Calculated properties

Q: What does PW91 give for Al4CoCu3 (P3m1)?
A: The magnetization M is 0.1 μB per atom.

Task: estimate the PBE+U result for CsCrGeO4 (Pna21).
Answer: magnetization M 0.4 μB per atom